* BaSr2Ag3O6 in C2/m: SOGGA ΔEf -1.52 eV atom⁻¹